First-principles data

r2SCAN+rVV10 predicts that rubidium magnesium telluride (Rb₂Mg₃Te₄) (Ibam, No. 72) has a density of 3.92 g/cm3, an energy above the lowest-energy combination of other phases of -32 meV per atom and a cohesive energy of the solid of 3.08 eV/atom.

r2SCAN predicts that O₄TeZn (Cmmm, No. 65) has a density of 6.27 g/cm3 and a cohesive energy of the solid of 3.75 eV/atom.

r2SCAN+U gives Bi2MnO4 (P4/ncc) a density of 7.86 g/cm3 and an energy above the lowest-energy combination of other phases of 73 meV per atom.

r2SCAN predicts that CHf₃N (Fddd, No. 70) has a density of 12.98 g/cm3, an energy above the lowest-energy combination of other phases of 0 meV per atom, a cohesive energy of the solid of 7.63 eV/atom and a density of states at the Fermi level of 0.27 per eV per atom.

r2SCAN predicts that NdRhSe3 (P21/m) has a density of 7.12 g/cm3 and an energy above the lowest-energy combination of other phases of 117 meV per atom.

r2SCAN gives Li₃N₆O₁₀Y₁₃ (R3̄m, No. 166) a density of 5.46 g/cm3, an energy above the lowest-energy combination of other phases of 101 meV per atom, a cohesive energy of the solid of 6.27 eV/atom and a density of states at the Fermi level of 0.12 per eV per atom.

r2SCAN predicts that B₂O₇Si₂ (P321, No. 150) has a density of 2.18 g/cm3, an energy above the lowest-energy combination of other phases of 38 meV per atom and a cohesive energy of the solid of 6.55 eV/atom.

r2SCAN+rVV10 predicts that ZnGa4P4S (R3m) has a density of 4.16 g/cm3, an energy above the lowest-energy combination of other phases of 14 meV per atom and a cohesive energy of the solid of 3.70 eV/atom.

r2SCAN0 predicts that RbErO2 (R-3m) has a density of 7.21 g/cm3.

r2SCAN+rVV10 gives AsRhSb (P2₁/c, No. 14) a density of 8.50 g/cm3, an energy above the lowest-energy combination of other phases of -25 meV per atom and a cohesive energy of the solid of 4.46 eV/atom. In the lab, it shows a density of 8.55 g/cm³ (arsenopyrite, 298 K).

r2SCAN+rVV10 gives strontium platinum arsenide (Sr₂PtAs₂) (Cmc2₁, No. 36) a density of 6.82 g/cm3, an energy above the lowest-energy combination of other phases of 31 meV per atom and a cohesive energy of the solid of 4.40 eV/atom.

r2SCAN predicts that barium tin bromide (Ba₉Sn₅Br₁₆) (R3̄m, No. 166) has a density of 4.64 g/cm3, an energy above the lowest-energy combination of other phases of 30 meV per atom, a cohesive energy of the solid of 3.94 eV/atom and a density of states at the Fermi level of 0.07 per eV per atom.

r2SCAN+rVV10 gives zinc palladium oxide (ZnPdO₃) (C2/m, No. 12) a density of 6.60 g/cm3, an energy above the lowest-energy combination of other phases of 71 meV per atom and a cohesive energy of the solid of 3.88 eV/atom.

r2SCAN gives indium gallium sulfide (InGaS₂) (R3m, No. 160) a density of 4.14 g/cm3, an energy above the lowest-energy combination of other phases of 38 meV per atom and a cohesive energy of the solid of 3.49 eV/atom.

r2SCAN gives magnesium platinum oxide (Mg₂Pt₃O₈) (C2/m, No. 12) a density of 8.37 g/cm3, an energy above the lowest-energy combination of other phases of 35 meV per atom and a cohesive energy of the solid of 4.66 eV/atom.

r2SCAN gives CsMgF3 (Pm-3m) a density of 4.82 g/cm3, an energy above the lowest-energy combination of other phases of 48 meV per atom and a cohesive energy of the solid of 4.46 eV/atom.

PBEsol predicts that cobalt aluminum germanide (CoAl₄Ge) (I4/mcm, No. 140) has a density of 4.33 g/cm3, an energy above the lowest-energy combination of other phases of 99 meV per atom and a density of states at the Fermi level of 0.36 per eV per atom.

r2SCAN+rVV10 gives strontium yttrium oxide (Sr₉Y₂O₁₂) (P3̄m1, No. 164) a density of 5.16 g/cm3, an energy above the lowest-energy combination of other phases of 15 meV per atom and a cohesive energy of the solid of 5.85 eV/atom.

r2SCAN gives intermetallic Li₁₁Pt₂Au₂ (P4/mmm, No. 123) a density of 6.27 g/cm3, an energy above the lowest-energy combination of other phases of 43 meV per atom, a cohesive energy of the solid of 2.76 eV/atom and a density of states at the Fermi level of 0.22 per eV per atom.

r2SCAN+rVV10 predicts that gold gallium oxide (AuGaO₂) (R3̄m, No. 166) has a density of 10.42 g/cm3, an energy above the lowest-energy combination of other phases of 3 meV per atom and a cohesive energy of the solid of 4.51 eV/atom.

r2SCAN predicts that Lu3B3N (P-3m1) has a density of 10.44 g/cm3, an energy above the lowest-energy combination of other phases of 38 meV per atom, a cohesive energy of the solid of 6.24 eV/atom and a density of states at the Fermi level of 0.24 per eV per atom.

r2SCAN predicts that intermetallic Ti₆CoIr (Pm3̄, No. 200) has a density of 7.30 g/cm3, a cohesive energy of the solid of 5.33 eV/atom and a density of states at the Fermi level of 0.873 per eV per atom.

r2SCAN gives barium niobium vanadium oxide (BaNb₃VO₆) (P4mm, No. 99) a density of 6.65 g/cm3, a cohesive energy of the solid of 6.56 eV/atom and a density of states at the Fermi level of 0.22 per eV per atom.

r2SCAN gives intermetallic Sc₃TiTa₂ (P4mm, No. 99) a density of 7.01 g/cm3, an energy above the lowest-energy combination of other phases of 111 meV per atom, a cohesive energy of the solid of 5.34 eV/atom and a density of states at the Fermi level of 1.17 per eV per atom.

r2SCAN+rVV10 gives chalcopyrite AgTe₂Tl a density of 6.82 g/cm3, an energy above the lowest-energy combination of other phases of 70 meV per atom, a cohesive energy of the solid of 2.75 eV/atom and a density of states at the Fermi level of 0.005 per eV per atom.

r2SCAN gives Cs2PbGe (I-4c2) a density of 5.11 g/cm3, an energy above the lowest-energy combination of other phases of 22 meV per atom and a cohesive energy of the solid of 2.36 eV/atom.

r2SCAN+rVV10 gives indium gallium nitride (In₂GaN₃) (Cmc2₁, No. 36) a density of 6.79 g/cm3, an energy above the lowest-energy combination of other phases of 12 meV per atom and a cohesive energy of the solid of 4.11 eV/atom.

r2SCAN predicts that yttrium copper scandium sulfide (YCu₃Sc₂S₆) (Pnma, No. 62) has a density of 4.09 g/cm3, an energy above the lowest-energy combination of other phases of 13 meV per atom and a cohesive energy of the solid of 4.98 eV/atom.

r2SCAN gives scandium indium nitride (ScInN₂) (P6̄m2, No. 187) a density of 5.54 g/cm3, an energy above the lowest-energy combination of other phases of 159 meV per atom and a cohesive energy of the solid of 4.98 eV/atom.

r2SCAN+rVV10 gives Tl2SeS (P4/mbm) a density of 7.95 g/cm3, an energy above the lowest-energy combination of other phases of 2 meV per atom and a cohesive energy of the solid of 2.95 eV/atom.

r2SCAN predicts that platinum thorium selenide (Pt₂ThSe₄) (I4₁/a, No. 88) has a density of 9.58 g/cm3, an energy above the lowest-energy combination of other phases of 59 meV per atom and a cohesive energy of the solid of 4.95 eV/atom.

r2SCAN predicts that yttrium zirconium tungsten nitride (Y₇ZrW₄N₁₆) (R3̄m, No. 166) has a density of 7.07 g/cm3, an energy above the lowest-energy combination of other phases of 217 meV per atom, a cohesive energy of the solid of 6.38 eV/atom and a density of states at the Fermi level of 0.05 per eV per atom.